interfacial As-vacancy–2H complex at the Al2O3/GaAs(001) interface with As termination, 0.7 Å into the GaAs from its upper (001) interface with Al2O3, arsenic-terminated (interface 1) by TASK (remark: one site in one model; shallow levels aren't counted) -> most stable defect charge state with the Fermi energy at the valence-band maximum of GaAs 1 e, stable charge state for the Fermi level at the GaAs conduction band minimum -1 e
5-atom Rh cluster on bare hexagonal La2O3(0001), most stable structure located, not reacted with the substrate by r2SCAN+rVV10 (remark: this method missed its lab check) -> energy gain per atom on clustering of isolated adatoms (positive if clustering is favourable) 1.32 eV, energy required to detach a single atom from the cluster onto the bare surface as an isolated adatom 2.14 eV, excess energy per atom relative to the bulk metal 2.06 eV, Eb/n relative to isolated gas-phase atoms (positive = bound) 3.73 eV, fragmentation energy into adsorbed clusters of 3 and 2 atoms 3.04 eV
α-quartz SiO2 (P3221), S(O)-Ga(Si) complex, C1 geometry, q = +1 by RPBE at r2SCAN's lattice -> length of the defect's S-O bond 1.671 Å
monoclinic HfO2 (P21/c), Cu(i)-La(Hf) complex, charge -1, spin 1/2, about C1 symmetry, nucleus: La with 7 O at 2.24 to 2.46 Å, part of the defect, 3.05 Å from the atom with the most spin by DFT-HSE06 (remark: hardly checked against measurements for such a metal; this charge is never the stable one; the isotropic part lacks core polarization) -> isotropic hyperfine constant a_iso of ¹³⁹La -5.26 MHz, lanthanum-139 axial hyperfine parameter b (with A∥ = a + 2b) 0.27 MHz
reaction iPr-amd* → CH3CH(CH3)NCCH3* + CH3CH(CH3)N* on Al/Cu-terminated θ-CuAl2(101), iPr-amd: N,N'-diisopropylacetamidinate by optB88-vdW//rev-vdW-DF2 (remark: not checked against measurements) -> energy change of the surface reaction, each species adsorbed on its own -0.53 eV
TaN (P-6m2), Li migration by the vacancy mechanism, on Ta's site, paired with a vacancy of Ta by DFT-r2SCAN (remark: not checked against measurements; a structure wasn't relaxed in its final electronic state; activation energies built on it missed their lab check) -> Em in the (001) plane 2.74 eV, upper-bound activation energy for migration in three dimensions 4.76 eV, E_saddle,max (solute hops) − E_min (solute–vacancy pair) 0.52 eV
β-Si3N4(0001) with 6.0 NH2/nm² and 6.0 NH/nm², band of the antisymmetric Si-N stretch of NH bonded to two Si (one mode per cell) at the reacting site before the step N-H* + Si(nPr)Cl3 → N-Si(nPr)Cl2* + HCl, cell area 1.5 nm² by DFT-PBEsol -> ⟨d⟩ of the stretching bonds 1.718 Å
pristine AlN (10-10) facet, C atom (bonded to 2 H, C and Ga, and to Al of the surface) of intact adsorbed GaEt3, areal coverage of 1.08 per square nanometer by r2SCAN on r2SCAN+rVV10 geometries (remark: at best metastable, as a reacted form is lower) -> ground-state Bader charge of C -0.71 e, Bader charge of C with the core hole (hole charge included) -1.34 e, Bader electrons gained by the adsorbate upon core-hole creation (overestimates the charge transfer) 0.20
gas-phase silylation reaction V(N(CH3)2)4 + SiH4 → V(N(CH3)2)3(SiH3) + HN(CH3)2 by transition-state theory with Eckart tunneling on r2SCAN-D4//ωB97X-D3(BJ) (remark: not checked against measurements) -> log10 of the bimolecular rate constant in cm³/(molecule·s) at 100 °C (high-pressure limit) -29.7, log10 of the bimolecular rate constant in cm³/(molecule·s) at 200 °C (high-pressure limit) -25.9, log10 of the bimolecular rate constant in cm³/(molecule·s) at 300 °C (high-pressure limit) -23.4, log10 of the bimolecular rate constant in cm³/(molecule·s) at 400 °C (high-pressure limit) -21.6
amorphous In-Ga-O with In:Ga = 2:1, O atom (bonded to 1 In and 2 Ga; 3.89 Å from the defect) at an O vacancy holding one H (charge -1; as H on metal; the missing O was bonded to 4 In; nearest metals In at 2.1 Å, In at 2.2 Å, In at 2.3 Å, In at 2.4 Å and Ga at 2.7 Å) by DFT-r2SCAN (remark: not checked against measurements; a learned potential made the glass; it may ionize in a larger cell; metals trap two of the electrons, and in HSE06 such forms are almost never as stable as charge +1; without the cell's charged background, about 0.2 eV higher per unit of positive charge; with the core hole its sign may differ) -> initial-state chemical shift of the O 1s binding energy from its mean in the defect-free film 0.43 eV, O 1s binding energy shift in the initial-state approximation, relative to the same atom without the defect 0.00 eV
first transition state in the aqueous cleavage of the B-O bond of B(OH)2-OSi(OH)3 (a cluster model of borosilicate glass) by OH⁻, 1 further explicit water, etchant at 1 mol/L, associative path; at this point: B-O forms and 2 H transfers by ωB97M-V/SMD//B3LYP-D4 -> Wiberg bond index of the B–O bond to the leaving group 0.80, intrinsic atomic orbital partial charge on the central boron atom 0.90 e, leaving O atom charge (IAO) -0.93 e, WBI of the forming B–O bond 0.56
ZrSi2 (Cmcm), Rh migration by the vacancy mechanism, on Si's site, paired with a vacancy of Si, axes c < a < b, rich limits set by the pure elements or spontaneous vacancies, ignoring other compounds by PBEsol on r2SCAN geometries (remark: the same calculation in r2SCAN missed its lab check; diffusion in real samples may be far faster) -> activation energy of diffusion with equilibrium vacancies, Zr-rich 1.76 eV, activation energy of diffusion with equilibrium vacancies, Si-rich 2.90 eV